First-principles data

Au3 Ba1 Pt1 (P63/mmc), 197Au Mössbauer spectrum | DFT (r2SCAN) | quadrupole splitting (Au) -4.06 mm/s | field gradient Vzz (Au) -37.4 ×10²¹ V/m² | field gradient's asymmetry (Au) 0.37
Ca2Al2Hf2O9 (Pbcn), Al on Hf's site, in the growth that favours it most | r2SCAN with HSE06 band edges | formation energy with Fermi level at valence band top (charge 0) 1.83 eV | formation energy with Fermi level at valence band top (charge -1) 3.56 eV
Ni1 Te2 V1 (Pmna) | DFT (r2SCAN) (remark: With all its spins parallel, the crystal lies 48 meV per spin above this order in r2SCAN+rVV10, which is far less than in the model. So its spins don't follow the model, and none of these values can be relied on) | Curie Weiss temperature -543 K
Fm-3m PbSe(100) on Pnma PbBr2(100) | r2SCAN+rVV10 with HSE06 band edges (remark: this method missed its lab check) | conduction offset (film less substrate) -0.75 eV
non-crystalline Fe72B15W13 | DFT (r2SCAN) (remark: a learned potential made the glass; the density missed its lab check) | Young's modulus 160.564 GPa | mean coordination by solid-angle shells 12.285 | mean bond length by solid-angle shells 2.54 Å
Ag1 Au1 O2 (P21/c) | DFT (r2SCAN) | field gradient Vzz (Au) 14.4 ×10²¹ V/m² | field gradient's asymmetry (Au) 0.20 | quadrupole coupling size (Au) 191 MHz | highest NQR line (Au) 96.0 MHz
La3Cu3Au2 (Cmcm) | DFT (r2SCAN) | field gradient Vzz (Au) 29.7 ×10²¹ V/m² | field gradient's asymmetry (Au) 0.15 | quadrupole coupling size (Au) 393 MHz | highest NQR line (Au) 197 MHz
amorphous SiO2–Hf3Ta interface | DFT (r2SCAN) (remark: a learned potential made the glass; the effective work function missed its lab check) | unrelaxed work of separation 3.223 J/m²